With HSE06, we obtain for the (110) facet of TaPt intermetallic (space group P4/nmm, no. 129) (7.1 Å film) (remark: doubtful: it includes the strain energy of another functional's geometry) a surface energy per unit area of 2.23 J/m². Calculations on WPt8 intermetallic (space group I4/mmm, no. 139) with EAM (force field) yield an atomic volume of 15.3 Å3/atom. With r²SCAN, we obtain for RuPSe(010) (space group P21/c, no. 14) (8.9 Å film) (remark: doubtful) a work function Φ of 4.76 eV. Calculations on Ir4BiAs3S4 (space group R3, no. 146) with PBEsol yield a formation energy per atom of -0.52 eV/atom. Calculations on Pt(111) (9.0 Å film) with r²SCAN yield a surface energy per unit area of 1.70 J/m². Measurements on Pt (Fm-3m) find a mean surface energy of 2.28 J/m² (at the melting point). Calculations on the (10-10) facet of scandium carbide Sc2C (space group P-3m1, no. 164) (11.4 Å film) with PBEsol (remark: doubtful: the cells may differ in a second way, such as a distortion that only some of them made, so their differences needn't come from the stated change) yield a surface energy per unit area of 1.65 J/m². With r²SCAN, we obtain for a film with its surfaces parallel to the (11-20) planes of ordered Ba0.5Sr0.5CuSi (about 8 Å thick, with Ca for the outermost Ba) a work function Φ of 3.59 eV. With PBEsol+DMFT, we obtain for the (100) facet of tantalum molybdenum oxide TaMoO4 (space group I41md, no. 109) (3.4 Å film) a largest paramagnetic-state d-shell local moment at long times of 1.946 Bohr magnetons and a largest instantaneous d-shell moment m_inst of 2.438 Bohr magnetons.